DFT results

Compound	System	Theory	Remark	Initial-state contribution to the O 1s binding energy shift from the average over O atoms in the defect-free film [eV]	O 1s binding energy shift without final-state effects, relative to the same atom in the absence of the defect [eV]
amorphous InGaZnO4 (cooled at 3 K/ps)	O atom (bonded to 3 In; 3.98 Å from the defect) at interstitial H (charge +1; as a hydroxyl; nearest metals Ga at 2.3 Å, Ga at 2.7 Å, In at 2.8 Å, Zn at 2.9 Å and In at 3.0 Å)	DFT-r2SCAN	not checked against measurements; a learned potential made the glass; includes a lasting rearrangement of the glass; without the cell's charged background, about 0.2 eV higher per unit of positive charge; with the core hole its sign may differ	-0.23	0.33